DFT results

At the rev-vdW-DF2 level, SrCdSi (I-4m2) shows a density of states N(E) averaged over approximately EF ± 0.2 eV of 0.544 states/eV per atom.
According to GGA-PBEsol, In2GaTe3 (P-3m1) (-1% (0001) biaxial strain) has a density of states N(E) averaged over approximately EF ± 0.2 eV of 0.382 states/eV per atom, an intraband plasma frequency ωp (isotropic average) of 6.140 eV, an intraband plasma energy for polarisation parallel to the basal plane of 6.144 eV, an orientationally averaged ρλ figure of merit of 13.13 10⁻¹⁶ Ω m², a bulk resistivity × MFP, basal plane of 13.05 10⁻¹⁶ Ω m² and a c-axis resistivity–mean free path product of 13.29 10⁻¹⁶ Ω m².
At the HSE12s level, VMoC2 (R3m) shows a density of states N(E) averaged over approximately EF ± 0.2 eV of 0.384 states/eV per atom, a mean Fermi speed of 4.567 10⁵ m/s, a Hill-averaged shear modulus GH of 239.9 GPa, an E_VRH of 593.8 GPa, a C11 of 679.8 GPa and a C12 of 181.0 GPa.
At the WC level, BaAg2Si2 (I4/mmm) shows a density of states N(E) averaged over approximately EF ± 0.2 eV of 0.370 states/eV per atom.
According to r²SCAN, Mo2RhCu (Pmmm) (lattice fixed to that of Mo2RhPt) has a density of states N(E) averaged over approximately EF ± 0.2 eV of 0.657 states/eV per atom, a mean Fermi speed of 4.591 10⁵ m/s, an intraband plasma frequency ωp (isotropic average) of 6.038 eV and an orientationally averaged ρλ figure of merit of 8.154 10⁻¹⁶ Ω m².
At the DFT-LDA level, AgCuAl4 (R-3m) shows a density of states N(E) averaged over approximately EF ± 0.2 eV of 0.281 states/eV per atom.
At the GGA-PBEsol level, Ta4Nb (R-3m) shows a density of states N(E) averaged over approximately EF ± 0.2 eV of 1.296 states/eV per atom, a Hill-averaged shear modulus GH of 65.21 GPa, an E_VRH of 176.7 GPa, a C11 of 289.6 GPa, a C12 of 160.8 GPa and a C13 of 158.5 GPa.
According to OFR2, Ta2GeC (P63/mmc) has a density of states N(E) averaged over approximately EF ± 0.2 eV of 0.302 states/eV per atom.
At the r²SCAN-L level, ZnFeSe2 (P-4m2) (remark: not the ground state) shows a density of states N(E) averaged over approximately EF ± 0.2 eV of 0.479 states/eV per atom, a mean Fermi speed of 2.009 10⁵ m/s, a DOS spin polarization near EF of -97.37 % and a highest spin moment of any atom of 3.327 μB.
At the BLYP level, MoPd5 (Cmmm) shows a density of states N(E) averaged over approximately EF ± 0.2 eV of 0.889 states/eV per atom.
At the r²SCAN level, Ag2CuAl (Imm2) (on the lattice of Ag2CuIn) shows a density of states N(E) averaged over approximately EF ± 0.2 eV of 0.297 states/eV per atom, a mean Fermi speed of 11.88 10⁵ m/s, an intraband plasma frequency ωp (isotropic average) of 8.548 eV and an orientationally averaged ρλ figure of merit of 8.547 10⁻¹⁶ Ω m².
According to GGA-PBEsol, NbAu (P4/nmm) has a density of states N(E) averaged over approximately EF ± 0.2 eV of 0.805 states/eV per atom, a mean Fermi speed of 5.074 10⁵ m/s, a C11 of 252.4 GPa, a C12 of 136.6 GPa, a C13 of 160.7 GPa and a C33 of 266.1 GPa.
At the rev-vdW-DF2 level, V (Fddd) shows a density of states N(E) averaged over approximately EF ± 0.2 eV of 1.326 states/eV per atom and a mean Fermi speed of 3.956 10⁵ m/s.
At the GGA-PBEsol level, Hf2Rh (P-3m1) shows a density of states N(E) averaged over approximately EF ± 0.2 eV of 1.364 states/eV per atom, a Hill-averaged shear modulus GH of 34.61 GPa, an E_VRH of 96.60 GPa, a C11 of 198.7 GPa, a C12 of 143.9 GPa and a C13 of 125.9 GPa.
At the r²SCAN level, TiAgAl3 (P3m1) (lattice fixed to that of TiCuAl3) shows a density of states N(E) averaged over approximately EF ± 0.2 eV of 0.537 states/eV per atom, an intraband plasma frequency ωp (isotropic average) of 4.817 eV, an intraband plasma energy for polarisation parallel to the basal plane of 4.102 eV, a free-carrier plasma energy in the c direction of 5.996 eV, an orientationally averaged ρλ figure of merit of 11.21 10⁻¹⁶ Ω m² and a bulk resistivity × MFP, basal plane of 15.10 10⁻¹⁶ Ω m².
At the r²SCAN level, Sc2SiS (R-3m) shows a density of states N(E) averaged over approximately EF ± 0.2 eV of 0.265 states/eV per atom and a mean Fermi speed of 4.835 10⁵ m/s.
At the WC+SOC level, TiNbAl2 (Fm-3m) (on the lattice of TiNbRu2) (remark: doubtful) shows a density of states N(E) averaged over approximately EF ± 0.2 eV of 0.878 states/eV per atom.
According to optB86b-vdW, MoVS2Se2 (P3m1) (at p = 4 GPa) has a density of states N(E) averaged over approximately EF ± 0.2 eV of 0.355 states/eV per atom, a DOS spin polarization near EF of -34.42 % and a highest spin moment of any atom of 0.640 μB.
According to r²SCAN, TiMoPd (P4/nmm) has a density of states N(E) averaged over approximately EF ± 0.2 eV of 0.631 states/eV per atom.
According to HSE, WNi3Cu2 (P4/mmm) has a density of states N(E) averaged over approximately EF ± 0.2 eV of 0.458 states/eV per atom.
At the HSE level, AuCu4Sn (F-43m) shows a density of states N(E) averaged over approximately EF ± 0.2 eV of 0.306 states/eV per atom.
At the r²SCAN+rVV10 level, GeSe (Cmcm) (lattice fixed to that of GeTe) shows a density of states N(E) averaged over approximately EF ± 0.2 eV of 0.107 states/eV per atom.
At the rev-vdW-DF2 level, HfTiZnIn (P4mm) (-1.2% (001) biaxial strain) shows a density of states N(E) averaged over approximately EF ± 0.2 eV of 0.972 states/eV per atom, a mean Fermi speed of 2.738 10⁵ m/s, an energy relative to the unstrained structure of 2.604 meV per atom and a mean in-plane normal stress in the tension-positive convention of -1.904 GPa.
According to DFT-LDA, Y2In (P63/mmc) (-1.2% axial strain in the [1-100] direction) has a density of states N(E) averaged over approximately EF ± 0.2 eV of 1.456 states/eV per atom.